We ran HSE06 on C27H26O5S [P1] and found that its calculated band gap is 4.6 eV.